Simulation summary

At the rev-vdW-DF2 level, the reaction cyclo[CCHCHCHCH]* + O* → cyclo[CCCHCHCH]* + OH* on Ir(100) (remark: not checked against measurements) shows a reaction energy E_rxn, non-interacting separate adsorbates of -0.11 eV.